First-principles data

When an O atom (bonded to 3 In and 1 Ga; 2.79 Å from the defect) at an O vacancy (charge +2; the missing O was bonded to 4 In; nearest metals In at 2.0 Å, In at 2.2 Å, In at 2.3 Å, In at 2.3 Å and Ga at 3.4 Å) in amorphous In-Ga-Zn oxide (In:Ga:Zn = 10:1:1) is calculated with r2SCAN (remark: not checked against measurements; a learned potential made the glass; without the cell's charged background, about 0.2 eV higher per unit of positive charge; with the core hole its sign may differ), the initial-state O 1s core-level binding energy shift relative to the O average in the defect-free film is 0.09 eV and the initial-state O 1s core-level binding energy shift relative to the same atom in the defect-free structure is -0.02 eV.
We ran ωB97M-V/C-PCM//B3LYP-D4 on HF-mediated Ti–O bond scission in the TiO$_{2}$ model cluster Ti(OH)$_{3}$-OTi(OH)$_{3}$ in water (1 further explicit water, etchant at 1 M, pathway in which the metal is attacked first by the new group) (remark: this method missed its lab check; includes the metal's uptake of water; the metal may hold too few waters; forms with a further bridge, which can be much lower, were left out) and found that its ΔG of the reactant complex vs. separated reactants (25 °C) is 15.7 kJ mol⁻¹, its intermediate free energy referenced to the free reactants (bond not yet broken, entering group other than water bonded to the metal, 25 °C) is -40.7 kJ mol⁻¹, its ΔG of TS2 vs. separated reactants (Ti–O cleavage, 25 °C) is 32.4 kJ mol⁻¹ and its Gibbs free energy change from the separated reactants to the product complex at 25 °C is 6.9 kJ mol⁻¹.
We ran HSE06 on a Si–Mg defect pair (Si$_\text{Al}$–Mg$_\text{Al}$) in θ-Al$_{2}$O$_{3}$ (charge +1, spin 1/2, on the Al site with 4 O at a mean 1.77 Å and the Al site with 6 O at a mean 1.93 Å, about C1 symmetry, nucleus: O with 3 Al at 1.77 to 1.88 Å, 2.6 Å from the atom with the most spin) (remark: HSE06, which gave the structure, may spread the hole too far) and found that its site-projected net spin of p character (PAW sphere) is 0.061 electrons.
When an O atom (bonded to 2 In, 1 Ga and 1 Zn; 3.28 Å from the defect) at an O vacancy (charge 0; the missing O was bonded to 2 In and 2 Zn; nearest metals In at 1.6 Å, In at 1.9 Å, Zn at 2.3 Å, Zn at 2.7 Å and Zn at 2.9 Å) in amorphous In-Ga-Zn oxide (In:Ga:Zn = 5:1:6) is calculated with HSE06 on r2SCAN geometries (remark: such values missed their lab check; a learned potential made the glass), the ¹⁷O quadrupolar coupling constant C_Q is 3.55 MHz.
We ran HSE06 + one-dimensional multiphonon theory on a Cr substitutional on Si in 3C-SiC in F$\bar{4}$3m, No. 216 (spin magnetic moments of 1 and 2 μB in charge states +1 and 0, respectively) (remark: other routes probably dominate; such values missed their lab check badly, and real capture can be far faster) and found that its direct NMP hole capture cross section, 300 K, charge state 0 is 2.3e-22 cm², its direct NMP hole capture cross section, 150 K, charge state 0 is 3.3e-22 cm², its direct NMP hole capture cross section, 450 K, charge state 0 is 1.8e-22 cm², its hole capture coefficient C$_{p}$ at 300 K by direct multiphonon capture, initial charge state 0 is 2e-15 cm³/s and its E$_{a}$(σ$_{p}$) near 300 K, q = 0 before capture is -0.01 eV.
When gaseous TaF4(NiPr2) (name: (diisopropylamido)tetrafluorotantalum) is calculated with ωB97X-D3(BJ), the Hirshfeld charge on Ta is 0.88 e, the Hirshfeld net atomic charge on each fluorine is -0.24 e and the Hirshfeld charge on the diisopropylamide ligand is 0.09 e.
We ran HISS on V_O near the a-Hf$_{0.5}$Zr$_{0.5}$O$_{2}$/a-SiO$_{2}$ interface (0.3 Å into the amorphous Hf0.5Zr0.5O2 from interface 1, total charge 0, reaction: the O vacancy + H2 → 2 H on its cations) (remark: one path at one site in one model; the H2 is bound to the site; not checked against measurements) and found that its ΔE$_{TS}$ vs. neutral site + H$_{2}$(g) is 0.70 eV and its energy of the reaction-path end point relative to the neutral site and H$_{2}$ at infinite separation is -0.78 eV.
We ran r2SCAN+rVV10 on the etch step (*Ge)(*GeH)(*Si)Si(OH) + H2O(g) + H2O(g) → (*Ge)(*Si)Si(OH)2 + *GeH2 + H2O(g) (H2O breaking the Si-Ge dimer bond, with a second H2O as the proton's relay) on H-covered Si$_{0.5}$Ge$_{0.5}$(100) surface (2×1, 1 H on each dimer atom) (attack on the 2.46 Å bond of Si, initial distances to O, Si, Ge and Ge of 1.66, 2.36, 2.40 and 2.46 Å respectively, 1.22 nm² slab cell) (remark: one random arrangement of the alloy) and found that its zero-point energy correction to the co-adsorption energy of the two reactant molecules is 0.20 eV and its zero-point energy correction to the reaction energy from separated reactants to separated products is 0.00 eV.